Computed values

Compound & Symmetry & Functional & Result \\
\hline
CaPd4Bi & F-43m & r²SCAN & density of states at the Fermi level 0.82 per eV per atom \\
C$_{15}$H$_{19}$NO$_4$S & P2$_1$, No. 4 & HSE06 & calculated direct band gap 5.09 eV; calculated E$_g$ (with SOC) 5.04 eV \\
Ti6CoAl2 & P-62m & r²SCAN & elastic stiffness C11 207 GPa; elastic stiffness C12 99.0 GPa; elastic stiffness C13 73.8 GPa; elastic stiffness C33 203 GPa; elastic stiffness C44 70.4 GPa \\
PrNiZn & P-62m & r²SCAN & atomic volume 19.2 Å³/atom \\